First-principles data

vdW-DF3-opt2 run on Mg2Ca2SiGe (Cm) (remark: doubtful: it includes the strain energy of another functional's geometry) finished: energy per atom referenced to the Pmc21 atomic arrangement = 0.039 meV per atom
HSE06 run on MgZnSe2 (Cm), ordered Pm structure finished: energy per atom referenced to the Pmc21 atomic arrangement = 4.066 meV per atom
PET-OMat-S (machine-learned potential) run on Zr2TeSe (P21/m) finished: energy per atom referenced to the Pmc21 atomic arrangement = -20.81 meV per atom